First-principles data

Al5InP6 (Cm) was studied in PBEsol (remark: doubtful), where its conduction-band effective mass equals 0.32 m_e.
Within PBEsol, rhombohedral LuNi<sub>2</sub>Sb<sub>2</sub>Sc (No. 160) (remark: doubtful: the gap is so narrow that the bands may be inverted) is found to have a conduction-band effective mass of 0.75 m_e.
tetragonal Mg<sub>2</sub>P<sub>4</sub>SiSn (No. 82) was studied in PBE+D3, where its conduction-band effective mass equals 0.48 m_e.
tetragonal Ba<sub>2</sub>O<sub>6</sub>TiZr (No. 99) was studied in r²SCAN, where its conduction-band effective mass equals 0.68 m_e.
Within r²SCAN, trigonal Al<sub>3</sub>As<sub>3</sub>In<sub>3</sub>P<sub>2</sub>Sb (No. 157) is found to have a conduction-band effective mass of 0.10 m_e.
Within PBE, triclinic Cs<sub>4</sub>Li<sub>3</sub>NaO<sub>8</sub>Si<sub>2</sub> (No. 1) is found to have a conduction-band effective mass of 0.45 m_e.
hexagonal gallium(II) sulfide (No. 186) was studied in LDA, where its conduction-band effective mass equals 0.45 m_e.
Within r²SCAN, monoclinic O<sub>4</sub>SnZn<sub>3</sub> (No. 8) is found to have a conduction-band effective mass of 0.39 m_e.